According to DFT-HSE06, a Se_Cl center (1-fold site) in diaboleite (Cl2CuH4O4Pb2) (1-in-4 replacement) has a ΔE_sub of 2.80 eV. According to DFT-HSE06, the (100) surface of ZrSi2 (space group Cmcm) (7.3 Å film) has an E_vac − EF of 4.53 eV. Experiment gives ZrSi2 (Cmcm) a work function of 3.95 eV. At the DFT-HSE06 level, a S_O center in Al2OZr3 (space group P4132) (1-in-4 replacement) shows an average DOS within approximately ±0.4 eV of the Fermi level of 0.338 states/eV per atom. According to DFT-r2SCAN, a V_Rh⁰ center in CoRhTi4 (space group P4/mmm) (supercell of 24 atoms) has an average DOS within approximately ±0.4 eV of the Fermi level of 0.802 states/eV per atom, a degree of spin polarisation around EF of 6.86 % and a highest spin moment of any atom of 1.245 Bohr magnetons.